Ba$_2$InSbSe$_5$ (Cmc2$_1$) by r2SCAN → E$_f$ -1.39 eV/atom
As$_2$CuO$_4$ (P4$_2$/mbc) by rVV10 → E$_f$ -1.09 eV/atom
CoFe$_2$Ga (F$\bar{4}$3m) by rev-vdW-DF2 → E$_f$ -0.14 eV/atom
Rb4Ge(P2S6)2 (C2/c) by PBEsol → E$_f$ -0.69 eV/atom
B$_2$Ni$_3$O$_6$ kotoite by BLYP → E$_f$ -1.54 eV/atom
Bi$_4$Ce$_3$Pd$_3$ (I$\bar{4}$3d) by SCAN → E$_f$ -0.89 eV/atom
Gd-211 (BaCuGd$_2$O$_5$) by r2SCAN+rVV10 → E$_f$ -2.98 eV/atom
cubic Laves phase Fe$_2$Y by r2SCAN+D3 → E$_f$ 0.03 eV/atom